DFT results

crystal; symmetry; functional; result
SrCu2Al; P63/mmc; r2SCAN; "average Bader charge of Sr 1.35 e; average Bader charge of Cu -1.21 e; average Bader charge of Al 1.07 e"
MoWTa₂; P4/mmm, No. 123; r2SCAN; "average Bader charge of Ta 0.63 e; average Bader charge of W -0.73 e; average Bader charge of Mo -0.53 e"
Ag₂Mg₂Ba; I4/mmm, No. 139; r2SCAN; "average Bader charge of Ba 1.23 e; average Bader charge of Mg 0.93 e; average Bader charge of Ag -1.54 e"
CoMg₂Na₃O₆; C2/m, No. 12; r²SCAN+U; "average Bader charge of Na 0.86 e; average Bader charge of Mg 1.74 e; average Bader charge of Co 1.77 e; average Bader charge of O -1.31 e"
RuSe₃O₉; Cc, No. 9; r2SCAN; "average Bader charge of Ru 1.96 e; average Bader charge of Se 2.38 e; average Bader charge of O -1.01 e"
GeAsS; Pnna, No. 52; r²SCAN+rVV10; "average Bader charge of Ge 0.90 e; average Bader charge of As -0.15 e; average Bader charge of S -0.75 e"
Ti6C2O2N; C2/m; r2SCAN; "average Bader charge of Ti 1.51 e; average Bader charge of C -2.08 e; average Bader charge of O -1.49 e; average Bader charge of N -1.87 e"
Zn₂Ni₆Zr₃; Im3̄m, No. 229; r2SCAN; "average Bader charge of Zr 1.31 e; average Bader charge of Ni -0.53 e; average Bader charge of Zn -0.38 e"